First-principles data

Bi2Dy (space group Cmce, No. 64) was studied in r2SCAN, where its N_d(E_F) of Dy equals 0.22 per eV per Dy atom.